DFT results

Formula & Symmetry & Case & Theory & Volume [Å³/atom] \\
\hline
HfTiNb2C2N2 & P3m1 & 1 + 1 superlattice & PET-OMAD-S (machine-learned potential) & 10.7 \\
MnNi₆Co & Amm2 & - & SevenNet-l3i5 (machine-learned potential) & 10.9 \\
TiSnSe₄ & P222₁ & 2 + 2 superlattice & PBEsol & 28.2 \\
CdZnSeS & P4̄m2 & 4 + 4 superlattice & Stillinger-Weber (force field) & 23.7 \\
CdHgTe2 & P2 & 1 + 1 superlattice & PET-OMAD-S (machine-learned potential) & 30.0 \\
Cd₃HgS₂Te₂ & P3m1 & - & PBEsol & 29.4 \\
HfZrSO & P3m1 & 1 + 1 superlattice & r²SCAN & 14.7 \\
Mg₃In₃Si₂ & Pm & - & RPBE & 24.0 \\
In₂AlGaSb₄ & R3m & 1 + 1 superlattice & PBE & 33.3 \\
V₆NiSi & P4̄m2 & 2 + 2 superlattice & PBEsol & 12.5 \\
In₃GaTeSeS₂ & P3m1 & 2 + 2 superlattice & PBE+D3(BJ) & 27.8 \\
Si₂SnGe & Pmm2 & 2 + 2 superlattice & PBEsol & 24.0 \\